Calculated properties

[r2SCAN shifted to the HSE06 gap] Sr7TiN6 (Pbcn, no. 60): calculated offset of the absorption onset above the band gap = 0.33 eV, direct absorption onset at α = 10 μm⁻¹ = 3.11 eV, direct-transition absorption coefficient α(589 nm) = 0.00 per μm, maximum theoretical PV efficiency for a 0.5-micrometer-thick absorber (direct absorption only) = 8.9 %
[r2SCAN+rVV10] Ag3SnTe4 (I-42m, no. 121): ρλ product along the least favorable axis = 31.6 ×10⁻¹⁶ Ω m²
[r²SCAN] briartite (Cu2FeGeS4): stiffness coefficient c11 = 110 GPa, stiffness coefficient c12 = 74.7 GPa, stiffness coefficient c13 = 66.0 GPa, stiffness coefficient c33 = 109 GPa, stiffness coefficient c44 = 46.6 GPa, stiffness coefficient c66 = 53.2 GPa
[r2SCAN+rVV10] Rb3Ac3NpS8 (R-3m): local magnetic moment on Np = 2.96 Bohr magnetons
[r²SCAN] HgSO4 (Pmn21, no. 31): bulk-to-shear modulus ratio = 3.37, speed of longitudinal sound waves = 3.94 km s⁻¹, shear wave velocity = 1.82 km s⁻¹, average sound velocity = 2.05 km s⁻¹, Debye temperature θD = 260 K, minimum phonon thermal conductivity = 0.77 W/mK
[HSE06] Tl3TbEr2Se6 (C2/m, no. 12) (remark: 4f levels left out): calculated lowest direct bandgap = 2.15 eV, calculated Eg^SOC = 1.56 eV, calculated smallest same-k valence-to-conduction gap with SOC = 1.92 eV
[r2SCAN+rVV10] ZrS2 (I4/m, no. 87): electron density-of-states effective mass = 3.5 mₑ, conduction-band effective DOS at 300 K = 1.7e+20 cm^-3, gap to the next-higher conduction band = 0.00 eV, hole mass = 0.78 mₑ, density of states effective mass of holes = 1.8 mₑ, effective valence band density of states (300 K) = 6.2e+19 cm^-3
[r²SCAN] Hf3FeN (Cmcm, no. 63): absolute local spin moment on Fe including SOC = 1.67 Bohr magnetons
[r2SCAN+rVV10] YIrBi (F-43m, no. 216): first-neighbor distance r(Ir–Bi) = 2.87 Å, first-neighbor distance r(Y–Ir) = 2.87 Å
[r²SCAN] RuO(SO4) (C2/c): bulk-to-shear modulus ratio = 1.38, speed of longitudinal sound waves = 6.30 km s⁻¹, shear wave velocity = 3.83 km s⁻¹, average sound velocity = 4.23 km s⁻¹, Debye temperature θD = 557 K, minimum phonon thermal conductivity = 1.5 W/mK
[r²SCAN] Ti3VC2As2 (P3m1, no. 156): lightness in the CIE L*a*b* color space = 74, CIELAB red-green coordinate a* = 4, b* value = 4, C* (CIELAB color) = 6
[r2SCAN+U] CsMnPO4 (Pna21, no. 33): electron density-of-states effective mass = 0.48 mₑ, conduction-band effective DOS at 300 K = 8.3e+18 cm^-3, energy offset of the next same-spin conduction band = 1.15 eV, hole mass = 8.4 mₑ, density of states effective mass of holes = 8.9 mₑ, effective valence band density of states (300 K) = 6.6e+20 cm^-3